DFT-PBEsol gives an Ag atom occupying a Mg lattice site (next to 10 Mg and 2 Sn) in orthorhombic SnMg6As [Amm2, orthorhombic] (doped with 4.17% silver) a lattice parameter a of 5.028 angstrom, a lattice constant b of 5.973 angstrom, a c lattice constant of 11.59 angstrom, a ⟨d⟩ from the doped site to its 12 NNs of 3.095 angstrom and a ΔV/V (per-atom volumes) of -1.085 %.

DFT-PBEsol predicts that the monoclinic CoRh (100) surface [C2/m, monoclinic] (12.5 Å slab) has an E_vac − EF of 5.2 eV.

DFT (LDA) predicts that trigonal Al2Ta7TiC6 [P3m1, trigonal] has a DOS near EF (about ±0.4 eV) of 0.255 states/eV per atom.

DFT-r2SCAN predicts that the hexagonal TiAs (11-20) surface [P63/mmc, hexagonal] (5.4 Å slab) (remark: doubtful: it includes the strain energy of another functional's geometry) has a surface energy γ of 1.5 J m-2.

DFT-PBEsol predicts that the trigonal Cu2Co (11-20) surface [P-3m1, trigonal] (3.7 Å slab) has an E_vac − EF of 4.6 eV.

DFT-HSE06 gives a sheet of BiSb3Te6 a VBM depth below vacuum of 5.1 eV.

HSE06@PBE gives a free-standing 2D crystal of monoclinic In4TeSeS2 [Pm, monoclinic] (2 monolayers) (remark: doubtful) a VBM depth below vacuum of 6.3 eV.

DFT-r2SCAN gives a neutral N antisite on the C site in cubic Hf4C3N [Pm-3m, cubic] (32-atom host supercell) a mean outward displacement of first-shell atoms from the defect site of 0.016 angstrom and a maximum host-atom displacement Δr_max of 0.021 angstrom.

PBEsol+D3(BJ) gives the aragonite-type SrCO3 (001) surface (16.8 Å slab) (remark: doubtful) a calculated bandgap energy of 4.2 eV.

DFT-PBEsol gives the (110) surface of HfTiSi4 [F222] (8.4 Å film) a ⟨dNN⟩ of 2.530 angstrom, an extent of the slab's atomic coordinates along the surface normal of 7.554 angstrom and a min. internuclear distance of 2.465 angstrom.

DFT-PBE predicts that the orthorhombic Sn2AgCo (100) surface [Pmn21, orthorhombic] (7.8 Å slab) (remark: doubtful: it includes the strain energy of another functional's geometry) has a surface energy γ of 0.4 J m-2.

DFT-PBEsol predicts that the rhombohedral ZnHgSSe (11-20) surface [R3m, rhombohedral] (8.1 Å slab) has a VBM depth below vacuum of 5.7 eV.

DFT-r2SCAN gives the orthorhombic TiGeSi (100) surface [Fdd2, orthorhombic] (3.7 Å slab) an E_vac − EF of 4.0 eV.

DFT-r2SCAN predicts that trigonal Pb2SnSi3Ge6 [P31m, trigonal] has an enthalpy of formation of 0.2 eV per atom.

When SnO2 (P42/mnm) is measured, the ionisation energy is 8.6 eV. HSE06@PBE gives the trigonal SnO2 (0001) surface [P3221, trigonal] (6.4 Å slab) a VBM depth below vacuum of 9.3 eV.

DFT-PBEsol gives the (010) surface of SnSiO4 [Cmmm] (6.4 Å film) a VBM depth below vacuum of 7.6 eV.